ωB97M-V//ωB97X-D3(BJ) run on gaseous Hf(OMe)3(AsH3), name: (arsine)trimethoxohafnium (remark: not checked against measurements) finished: adiabatic ionization potential = 4.50 eV
PBEsol run on moly disilicide, (3 2 -1)-oriented surface, C11b structure, unreconstructed, vicinal to (110), second lowest-energy edge termination in PBEsol at midway chemical potentials, whose least coordinated atom is Si with 5 neighbours, with 1 more Si atom per period than the crystal and its terraces would have (remark: not checked against measurements) finished: surface energy per unit area (chemical potentials midway between the pure elements' limits) = 2.7 J/m^2
harmonic transition-state theory on optB88-vdW//rev-vdW-DF2 run on reaction Ta((CH3)3CNH)(NH2)* → Ta((CH3)3CN)(NH2)* + H* on N-terminated ε-TaN(10-11) (remark: the same calculation in rev-vdW-DF2 missed its lab check on barriers; the barrier may be too low, as DFT didn't follow the whole path) finished: log10 k_fwd (s⁻¹) at 200 °C = 8.4, log10 k_fwd (s⁻¹) at 300 °C = 9.4, log10 k_fwd (s⁻¹) at 400 °C = 10.1, lg(k_rev/s⁻¹) at 300 °C, site-normalised, unit coverages = -2.1
r²SCAN run on tungsten silicide (I4/mmm, #139), Co interstitial (Coᵢ) (remark: not checked against measurements; may not be converged with the cell's size; the lone guest isn't fully relaxed) finished: E_sol(Co) vs. bulk Co = 2.25 eV
r2SCAN molecular dynamics run on surface formed when 1.7 F atoms per nm² are added to clean Si(100) with p(2×2) dimer buckling, recoil ejection of F from the surface, outermost F atom with 1 F-Si bond to the surface, recoil along the outward surface normal, 1.18 nm² cell, 0 K (remark: not checked against measurements) finished: estimated outward translational energy of the desorbed F atom after a recoil of 6.785 eV = 0.16 eV, estimated outward translational energy of the desorbed F atom after a recoil of 8.339 eV = 2.01 eV
unimolecular rate theory on PBE0-D3(BJ) run on gaseous AlCl2F, 10 Pa in 100 Pa of N2 (remark: the same calculation in ωB97M-V missed its lab check on main-group rates) finished: log10 of the upper limit to the total single-step unimolecular decomposition rate in s⁻¹ at 100 °C = -51.4, log10 of the upper limit to the total single-step unimolecular decomposition rate in s⁻¹ at 200 °C = -37.8, log10 of the upper limit to the total single-step unimolecular decomposition rate in s⁻¹ at 300 °C = -29.0, log10 of the upper limit to the total single-step unimolecular decomposition rate in s⁻¹ at 400 °C = -22.9
RPBE//r2SCAN+rVV10 run on 4H-SiC(0001), with one H on each top Si atom, after adsorbing 12.2 H per nm², removal of one surface atom as CH4(g), surface area of 0.98 nm² per cell (remark: not checked against measurements; a rebuilt layer, which a real surface needn't reach; an upper bound; on the hexagonally stacked one of this polytype's two terraces) finished: lowest removal energy found among the sites, with any ligands supplied by the surface = -0.81 eV
RPBE ΔSCF on r2SCAN+rVV10 geometries run on clean Al(111), Ti atom (bonded to 4 Cl, and to 4 Al of the surface) of intact adsorbed TiCl4, coverage = 0.91/nm2 (remark: not checked against measurements; less sure for a transition metal in a compound) finished: shift in Ti 2p3/2 core ionisation energy (binding energy plus adsorbate-free surface work function) relative to titanium attached to 4 Cl in TiCl₄ gas = -5.86 eV